Calculated properties

Q: What does TASK on r2SCAN geometries give for O-site-doped In2O3 (Ia-3) with [Br]/([Br] + [O]) = 1.04% (4.8×10²⁰ cm⁻³) (periodic neutral impurities, r2SCAN lattice of the undoped host, spin-orbit coupling neglected) (remark: not checked against measurements)?
A: The doping shift ΔE_v of the lowest-energy component of the split VB edge is -0.026 eV, the spectral weight of the lowest sublevel of the split valence band edge is 84 %, the shift of the second-lowest VBM sublevel (doped − undoped) is 0.049 eV and the weight of the second-lowest split VBM level in the spectral function is 13 %.

Q: What does TASK on r2SCAN geometries give for P-4m2 Si3Ge with 7.5×10²⁰ Mg atoms/cm³ occupying 2.08% of the Si positions (ordered alloy host, neutral dopants in a periodic supercell, site with 2 Si and 2 Ge neighbors, lattice fixed at undoped r2SCAN values, C_2v site, without spin-orbit coupling) (remark: not checked against measurements; its carriers are neither clearly free nor bound; the valence band edge is ill-defined)?
A: The doping shift ΔE_v of the lowest-energy component of the split VB edge is -0.737 eV, the spectral weight of the lowest sublevel of the split valence band edge is 10 %, the shift of the second-lowest VBM sublevel (doped − undoped) is -0.669 eV, the weight of the second-lowest split VBM level in the spectral function is 10 %, the shift on doping of the third-lowest level of the split valence band edge is 0.275 eV and the spectral weight of the third-lowest split valence-band-edge level is 78 %.

Q: What does HSE06 on r2SCAN geometries give for BP:Cd (F-43m, [Cd] = 2.7×10²¹ cm⁻³, 6.25% of the B sublattice) (periodic neutral impurities, r2SCAN lattice of the undoped host, spin-orbit coupling neglected) (remark: not checked against measurements; its carriers are neither clearly free nor bound; the valence band edge is ill-defined)?
A: The doping shift ΔE_v of the lowest-energy component of the split VB edge is -1.097 eV, the spectral weight of the lowest sublevel of the split valence band edge is 34 %, the shift of the second-lowest VBM sublevel (doped − undoped) is 0.822 eV and the weight of the second-lowest split VBM level in the spectral function is 58 %.

Task: estimate the LAK on r2SCAN geometries result for MgZnO2 in space group Pmc2₁ with 3.12% Si substitution on the Zn sublattice, 6.6×10²⁰ cm⁻³ (periodically doped ordered alloy, neutral impurities, r2SCAN cell parameters from before doping, excluding SOC) (remark: not checked against measurements).
Answer: doping shift ΔE_v of the lowest-energy component of the split VB edge -0.137 eV, spectral weight of the lowest sublevel of the split valence band edge 8 %, shift of the second-lowest VBM sublevel (doped − undoped) -0.068 eV, weight of the second-lowest split VBM level in the spectral function 26 %, shift on doping of the third-lowest level of the split valence band edge 0.076 eV and spectral weight of the third-lowest split valence-band-edge level 55 %

Task: estimate the r2SCAN result for Zn2SnO4 (P4122) with H on 6.25% of the O sites (3.1×10²¹ cm⁻³) (periodic array of neutral dopants, site beside 3 Zn and 1 Sn, at the undoped r2SCAN lattice, site symmetry 1, no spin-orbit coupling) (remark: not checked against measurements; its carriers are neither clearly free nor bound).
Answer: doping shift ΔE_v of the lowest-energy component of the split VB edge -0.125 eV, spectral weight of the lowest sublevel of the split valence band edge 24 %, shift of the second-lowest VBM sublevel (doped − undoped) 0.029 eV and weight of the second-lowest split VBM level in the spectral function 50 %

Q: What does r2SCAN give for heavily selenium-doped In2O3 (Ia-3) with 4.17% oxygen-site substitution (1.9×10²¹ cm⁻³) (periodic neutral impurities, r2SCAN lattice of the undoped host, spin-orbit coupling neglected) (remark: not checked against measurements)?
A: The doping shift ΔE_v of the lowest-energy component of the split VB edge is -0.135 eV, the spectral weight of the lowest sublevel of the split valence band edge is 19 %, the shift of the second-lowest VBM sublevel (doped − undoped) is -0.011 eV, the weight of the second-lowest split VBM level in the spectral function is 62 %, the shift on doping of the third-lowest level of the split valence band edge is 0.683 eV and the spectral weight of the third-lowest split valence-band-edge level is 7 %.

Task: estimate the HSE06 on r2SCAN geometries result for Ge_N-doped cubic BN (F-43m) at 1.56% N-site occupancy (1.3×10^21 cm^-3) (periodically repeated neutral impurity with 3m point symmetry, at the pure host's r2SCAN lattice constants, SOC not included) (remark: not checked against measurements; another form is close in energy, and other methods may prefer it).
Answer: doping-induced valence-band-edge shift ΔE_v for the lowest split component (majority spin) -0.189 eV, share of the majority-spin VBM spectral weight carried by the lowest split level 84 %, doping-induced energy shift of the second-lowest VBM sublevel, majority spin 1.832 eV and majority-spin spectral weight of the second-lowest VBM sublevel 8 %

Q: What does LAK on r2SCAN+rVV10 geometries give for nitrogen-doped 2H-MoS2 (P63/mmc) at a doping level of 5.8×10²⁰ atoms/cm³ (1.56% S-site substitution) (layered bulk crystal, periodic neutral dopants, pristine r2SCAN+rVV10 cell, no SOC) (remark: not checked against measurements)?
A: The doping shift ΔE_v of the lowest-energy component of the split VB edge is -0.597 eV, the spectral weight of the lowest sublevel of the split valence band edge is 14 %, the shift of the second-lowest VBM sublevel (doped − undoped) is 0.133 eV and the weight of the second-lowest split VBM level in the spectral function is 84 %.

Task: estimate the TASK on r2SCAN geometries result for heavily doped Ge (Fd-3m) with Cd substituting for 1.56% of the host atoms (6.8×10²⁰ cm⁻³) (non-SOC calculation, ordered array of neutral impurities, host at its undoped r2SCAN lattice constants, conduction band edge defined at L) (remark: not checked against measurements).
Answer: doping shift ΔE_v of the lowest-energy component of the split VB edge -0.719 eV, spectral weight of the lowest sublevel of the split valence band edge 18 %, shift of the second-lowest VBM sublevel (doped − undoped) 0.304 eV and weight of the second-lowest split VBM level in the spectral function 80 %

Task: estimate the TASK on r2SCAN+rVV10 geometries result for hafnium-doped 2H-MoTe2 (P63/mmc) at a doping level of 5.4×10²⁰ atoms/cm³ (4.17% Mo-site substitution) (bulk van der Waals crystal, ordered neutral dopants, lattice fixed at undoped-host r2SCAN+rVV10 values, mm2 (C2v) site, without spin-orbit coupling) (remark: not checked against measurements; another form is close in energy, and other methods may prefer it).
Answer: dopant-induced shift ΔE of the lowest-lying sublevel of the minority-spin valence-band edge -0.286 eV, spectral weight of the lowest-energy component of the split valence band maximum in the minority-spin channel 20 %, doping-induced valence-band-edge shift ΔE_v for the second-lowest split component (minority spin) -0.134 eV, 2nd-lowest E_v sublevel spectral weight (minority spin) 8 %, shift on doping of the third-lowest level into which the valence band edge splits, minority spin 0.047 eV and spectral weight of the third-lowest level into which the valence band edge splits, minority spin 37 %

Task: estimate the HSE06 on r2SCAN geometries result for 3C-SiC (F-43m) containing 3.0×10²¹ cm⁻³ of substitutional Ti_C (6.25% of the C sublattice) (periodically repeated neutral impurity with 3m point symmetry, at the pure host's r2SCAN lattice constants, SOC not included) (remark: not checked against measurements; the valence band edge is ill-defined).
Answer: doping shift ΔE_v of the lowest-energy component of the split VB edge -0.531 eV, spectral weight of the lowest sublevel of the split valence band edge 38 %, shift of the second-lowest VBM sublevel (doped − undoped) -0.477 eV, weight of the second-lowest split VBM level in the spectral function 22 %, shift on doping of the third-lowest level of the split valence band edge 1.211 eV and spectral weight of the third-lowest split valence-band-edge level 24 %

Task: estimate the HSE06 on r2SCAN geometries result for hexagonal GaN (P63mc) with Ca substituting for 2.78% of the Ga atoms (1.2×10²¹ cm⁻³) (periodic neutral impurities, r2SCAN lattice of the undoped host, spin-orbit coupling neglected) (remark: not checked against measurements; the valence band edge is ill-defined).
Answer: dopant-induced shift ΔE of the lowest-lying sublevel of the minority-spin valence-band edge -0.087 eV, spectral weight of the lowest-energy component of the split valence band maximum in the minority-spin channel 69 %, doping-induced valence-band-edge shift ΔE_v for the second-lowest split component (minority spin) 0.456 eV and 2nd-lowest E_v sublevel spectral weight (minority spin) 27 %